Ge<sub>2</sub>TeSe (R-3m, #166) by HSE06+D3 -> volume 23 Å3/atom
Ga<sub>4</sub>Al<sub>6</sub>Sn (Immm, #71) by r2SCAN meta-GGA -> volume 18 Å3/atom
KNbSiO<sub>5</sub> (Imm2, #44) by r2SCAN meta-GGA -> volume 14 Å3/atom
KZn2ReN4 (I-42m) by r2SCAN meta-GGA -> volume 14 Å3/atom